Calculated properties

Calculations on I-gold(I) bromide (shear strain of +2.4% between the [001] and [100] directions) with PBE+D3(BJ) yield a hole mass (harmonic mean over directions) of 0.416 m_e, an energy relative to the unstrained cell of 0.019 meV/atom and a shear stress of 0.010 GPa.
Calculations on MgPb3Se2Te2 in P3m1 with LDA yield a hole mass (harmonic mean over directions) of 0.787 m_e.
Calculations on SnZnO2 in P4mm (at 1.5 gigapascals) with mBJ (remark: doubtful) yield a hole mass (harmonic mean over directions) of 0.833 m_e.
With r2SCAN, we obtain for B5Al3N8 in P3m1 a hole mass (harmonic mean over directions) of 0.925 m_e.